Calculated properties

Cu2HgSiS4 (Pc) was studied in DFT (PBEsol), where its lowest optical phonon at the zone centre (negative if imaginary) equals 37.85 cm⁻¹. Within rVV10, Ir3Zn (#65) is found to have a lowest optical phonon at the zone centre (negative if imaginary) of 46.11 cm⁻¹. ordered AlP0.5As0.5 (#160) was studied in PET-MAD-S 1.6+D3(BJ) (machine-learned potential), where its lowest optical phonon at the zone centre (negative if imaginary) equals 89.91 cm⁻¹. Within HSE06 hybrid DFT, AlInPt2Zn4 (#187) is found to have a lowest optical phonon at the zone centre (negative if imaginary) of 39.13 cm⁻¹. Within DFT (PBEsol), MgHg3SSe2Te (Cm) (+1.2% biaxial strain in the (100) plane) is found to have a lowest optical phonon at the zone centre (negative if imaginary) of 24.36 cm⁻¹. ilmenite-type cadmium metagermanate was studied in DFT (PBEsol), where its lowest optical phonon at the zone centre (negative if imaginary) equals 107.7 cm⁻¹, its mean electronic relative permittivity equals 4.746, its long-wavelength refractive index (mean over directions) equals 2.179 and its birefringence (extraordinary less ordinary index) equals 0.011. MoNb6 (#12) was studied in r2SCAN meta-GGA, where its lowest optical phonon at the zone centre (negative if imaginary) equals 95.78 cm⁻¹. Cd2HgSe4Zn (#8) ((001) in-plane biaxial strain of -0.8%) was studied in HSE06 hybrid DFT, where its lowest optical phonon at the zone centre (negative if imaginary) equals 28.09 cm⁻¹. TaWGeSi3 (P4mm) (-1.6% biaxial strain in the (100) plane) was studied in DFT (PBEsol), where its lowest optical phonon at the zone centre (negative if imaginary) equals 138.3 cm⁻¹. Within DFT (PBEsol), NbPZr (#139) is found to have a lowest optical phonon at the zone centre (negative if imaginary) of 135.8 cm⁻¹. CuS2Y (#156) (lattice parameters set to YCuSe2 values) was studied in PET-OMAD-S (machine-learned potential), where its lowest optical phonon at the zone centre (negative if imaginary) equals 57.50 cm⁻¹. Within DFT (PBEsol), GeLi2PbS3Se (#8) ((010) in-plane biaxial strain of -1%) is found to have a lowest optical phonon at the zone centre (negative if imaginary) of 28.34 cm⁻¹, a mean electronic relative permittivity of 8.448 and a long-wavelength refractive index (mean over directions) of 2.907. Within optB88-vdW, BaLa2Se3 (#164) is found to have a lowest optical phonon at the zone centre (negative if imaginary) of 74.70 cm⁻¹. Ca6Ge2O (Fm-3m) (on the lattice of Ca6Sn2O) was studied in r2SCAN meta-GGA, where its lowest optical phonon at the zone centre (negative if imaginary) equals -74.99 cm⁻¹. K2TlVSe4 (I-42m) (+1% uniaxial strain along [001]) was studied in PET-OMat-S+D3(BJ) (machine-learned potential), where its lowest optical phonon at the zone centre (negative if imaginary) equals 40.39 cm⁻¹. MgCd3Te3Se (R3m) was studied in DFT (PBEsol), where its lowest optical phonon at the zone centre (negative if imaginary) equals 34.84 cm⁻¹.